Computed values

Y2GeS [R-3m, no. 166] by r2SCAN => V/N 23.6 Å³/atom
LaCuO2 [Pmma] by vdW-DF2 => formation enthalpy -2.41 eV per atom
CsRbLi2Te2 [P4mm, no. 99], on the lattice of CsRbLi2Se2 by r2SCAN => total (electronic + ionic) dielectric constant 6.8
Ca2PdCuN2 [Pmmm, no. 47] by PBEsol (remark: doubtful: it relaxed to a cell whose proportions differ from the given one's by over 8%) => formation enthalpy -0.61 eV per atom
Ga5N4As [I-4m2, no. 119] by PET-OMAD-S (machine-learned potential) => B0 143 GPa
Ti2NbMg [P4/mmm, no. 123] by SOGGA11 => N(E) within ~0.2 eV of EF 1.348 states/eV per atom, average band velocity magnitude at EF 2.410 10⁵ m/s
Sc2Ag3 [I4/mmm], at 7.5 GPa by MS2 => N(E) within ~0.2 eV of EF 0.583 states/eV per atom
Ti3MoSi2Ge2 [Pmm2, no. 25] by PBEsol => theoretical energy band gap 0.00 eV
InGa5AlP7 [R3m, no. 160] by PBEsol => aggregate shear-wave velocity VS 3.442 km s⁻¹, elastic Debye temperature θD 413.4 K
ordered In0.5Ga0.5N [R-3m, no. 166], +1.6% biaxial strain in the (10-10) plane, other dimensions held by GFN1-xTB (tight binding) => strain energy per atom 5.429 meV per atom, average in-plane stress (σxx + σyy)/2 (tensile > 0) 4.163 GPa
InGaAl2As2Sb2 [P2, no. 3] by MS2 => formation enthalpy -0.26 eV per atom
Cs3Ag3P2 [R-3m, no. 166] by HSE06 => theoretical energy band gap 2.14 eV
PbCd2Te3 [Pmn21, no. 31] by HSE06 => formation enthalpy -0.49 eV per atom
YSc2InN4 [R3m] by PBEsol => B0 192 GPa
SrCa2TeSe2 [Cm, no. 8] by optB86b-vdW => theoretical energy band gap 1.78 eV
ordered Mg0.75Zn0.25O [Pmm2, no. 25], at 8 GPa by HSE06 => theoretical energy band gap 3.75 eV
NbRh2Al [P4/mmm] by HSE06 => elastic Debye temperature θD 478.6 K
Ca2HfSe4 [I4/mmm] by MACE-MPA-0 (machine-learned potential) => lowest Γ-point phonon frequency excluding acoustic modes (imaginary reported as negative) -73.84 cm^-1
Ti2RuNiAl2 [P-6m2, no. 187] by r2SCAN => formation enthalpy -0.54 eV per atom
Ta2HfMoP4 [P3m1] by PBEsol => lowest Γ-point phonon frequency excluding acoustic modes (imaginary reported as negative) 99.76 cm^-1
Lu3Al [Pm-3m, no. 221] by PBEsol (remark: without LO-TO splitting) => highest Γ-point phonon frequency 205 cm^-1
LaLuTa2O8 [C2, no. 5] by WC => harmonic mean of the directional hole effective masses 1.911 m_0
RbIrS2 [R3m, no. 160] by r2SCAN => harmonic mean of the directional hole effective masses 0.969 m_0
La4Ti3O12 [R-3, no. 148], +0.75% biaxial strain in the (0001) plane by PBEsol (remark: without LO-TO splitting) => highest Γ-point phonon frequency 735 cm^-1